Calculated properties

Fe5Co6Al in Immm, no. 71 / r²SCAN / rms electron velocity at the Fermi level 9.04 10⁵ m/s / ω_p,a 6.08 eV / ω_p,b 5.93 eV / plasma frequency for light polarized along c 5.79 eV
LaIr2 in Fd-3m / r²SCAN / rms electron velocity at the Fermi level 3.98 10⁵ m/s / ω_p,a 2.51 eV / ω_p,b 2.51 eV / plasma frequency for light polarized along c 2.51 eV
TiPt3Cu2 in Cmmm, no. 65 / r²SCAN / rms electron velocity at the Fermi level 5.27 10⁵ m/s / ω_p,a 4.76 eV / ω_p,b 4.02 eV / plasma frequency for light polarized along c 4.74 eV
TaCo6Al5 in Cmmm / r²SCAN / rms electron velocity at the Fermi level 4.57 10⁵ m/s / ω_p,a 4.65 eV / ω_p,b 4.33 eV / plasma frequency for light polarized along c 1.73 eV
Ni2ZrGe in P63/mmc, no. 194 / r²SCAN / rms electron velocity at the Fermi level 3.35 10⁵ m/s / ω_p,a 4.14 eV / ω_p,b 4.14 eV / plasma frequency for light polarized along c 2.08 eV
orthorhombic MnCoSi in Pnma / r²SCAN / rms electron velocity at the Fermi level 4.35 10⁵ m/s / ω_p,a 3.12 eV / ω_p,b 2.78 eV / plasma frequency for light polarized along c 3.08 eV
YCu4Al8 in I4/mmm, no. 139 / r²SCAN / rms electron velocity at the Fermi level 6.70 10⁵ m/s / ω_p,a 4.38 eV / ω_p,b 4.38 eV / plasma frequency for light polarized along c 4.47 eV
B2 ScCu in Pm-3m, no. 221 / r²SCAN / rms electron velocity at the Fermi level 5.73 10⁵ m/s / ω_p,a 5.60 eV / ω_p,b 5.60 eV / plasma frequency for light polarized along c 5.60 eV